First-principles data

With r2SCAN+U+rVV10 fit to orders, we obtain for SrMnCl₄ (space group I4₁/a) a spin-wave bandwidth from exchange constants fitted to magnetic orderings of 1 meV, a Curie-Weiss temperature from energy mapping of -10 K and a magnon velocity vm by energy-mapping analysis of 0.5 km/s. Calculations on RbFeF₃ (space group Cmmm) with r2SCAN+U fit to orders yield a spin-wave bandwidth from exchange constants fitted to magnetic orderings of 18 meV, a Curie-Weiss temperature from energy mapping of -151 K, a magnon velocity vm by energy-mapping analysis of 6.8 km/s and a Néel temperature in the mean-field approximation from a fit to the energies of magnetic configurations of 141 K. As measured, RbFeF3 (Pm-3m) has a Curie-Weiss temperature of -88 K. Calculations on CsFeO₂ (space group Fd3̄m) with r2SCAN+U fit to orders yield a spin-wave bandwidth from exchange constants fitted to magnetic orderings of 156 meV, a Curie-Weiss temperature from energy mapping of -1680 K, a magnon velocity vm by energy-mapping analysis of 50.6 km/s and a Néel temperature in the mean-field approximation from a fit to the energies of magnetic configurations of 1533 K. With r2SCAN+U fit to orders, we obtain for Ac₄NiMn₃O₁₂ (space group R3̄) a spin-wave bandwidth from exchange constants fitted to magnetic orderings of 322 meV, a Curie-Weiss temperature from energy mapping of 839 K and a spin stiffness D (fit to magnetic orderings) of 119 meV Å².